DFT results

We ran DFT (r2SCAN) on rhombohedral perovskite caesium germanium bromide and found that its calculated direct band gap is 1.56 eV.
When La<sub>2</sub>AlGe<sub>2</sub> (lanthanum aluminum germanide) (space group Immm) is calculated with DFT (r2SCAN), the highest magnetic moment on any atom is 0.11 μ_B, the saturation magnetisation μ_0M_s is 0.06 T, the abs((N_↑ − N_↓)/(N_↑ + N_↓)) at E<sub>F</sub> is 13 % and the energy by which FM order is favored over the best competing order is 10 meV per magnetic atom.
We ran DFT-PBE on Rh<sub>4</sub>Te (rhodium telluride) (space group P4/nmm) and found that its ρ is 11.13 g/cm³, its decomposition energy ΔE<sub>d</sub> (compound minus competing phases) is 114 meV per atom, its cohesive energy (E<sub>coh</sub>) is 5.08 eV per atom and its electronic density of states at the Fermi level N(E<sub>F</sub>) is 0.82 per eV per atom.
We ran DFT (r2SCAN) on CoNi6Pd (space group P4/mmm) and found that its net spin moment is 0.84 μB per atom.
We ran DFT (r2SCAN) on K<sub>2</sub>AgNiF<sub>6</sub> (potassium silver nickel fluoride) (space group Fm-3m) and found that its ρ is 4.14 g/cm³, its decomposition energy ΔE<sub>d</sub> (compound minus competing phases) is -7 meV per atom, its cohesive energy (E<sub>coh</sub>) is 3.80 eV per atom and its electronic density of states at the Fermi level N(E<sub>F</sub>) is 0.15 per eV per atom.
When Sr<sub>2</sub>YAgSe<sub>4</sub> (strontium yttrium silver selenide) (space group Cmmm) is calculated with DFT (r2SCAN), the ρ is 5.13 g/cm³, the decomposition energy ΔE<sub>d</sub> (compound minus competing phases) is 67 meV per atom and the cohesive energy (E<sub>coh</sub>) is 4.43 eV per atom.
We ran DFT (r2SCAN) on LiCrTcO4 (space group Imm2) and found that its volume per atom is 10.4 Å³/atom.
We ran DFT (r2SCAN) on Cs<sub>2</sub>Cu<sub>3</sub>Se<sub>3</sub> (cesium copper selenide) (space group P4/nmm) and found that its E<sub>f</sub> is -0.66 eV per atom.